First-principles data

r2SCAN gives SrPd12 (space group I4/mmm) a nearest neighbours (Pd–Pd) of 2.62 Å and a nearest neighbours (Sr–Pd) of 3.22 Å.